Calculated properties

r2SCAN meta-GGA predicts that Be3MgTe4 in P-43m (remark: without LO-TO splitting) has a highest optical phonon frequency at Γ of 478 1/cm.
TM predicts that Y₄Te₃Se₂S₂ in C2 has a ΔHf of -1.73 eV atom⁻¹.
DFT (PBEsol) gives YAgSeS in P3m1 (-0.5% biaxial strain in the (0001) plane) a cell volume per atom of 23.6 Å^3/atom.
r2SCAN+D4 predicts that Mg2KInS4 in I-42m has a static εr of 7.6.
r2SCAN+SOC gives Zn₂SbTe in P-6m2 (remark: doubtful) an average electron speed at the Fermi level of 8.262 10⁵ m/s.
DFT (PBEsol) predicts that HfZr2Rh6Ga3 in Immm has an electronic DOS in a window of about ±0.4 eV centered on the Fermi energy of 0.306 states/eV per atom.
HSE06 hybrid DFT predicts that Ga₂In₄P₃As₃ in P3m1 (P = 3 GPa) has a cell volume per atom of 24.2 Å^3/atom.
DFT (PBEsol) predicts that chalcopyrite BeSiAs2 in I-42d has a cell volume per atom of 18.8 Å^3/atom.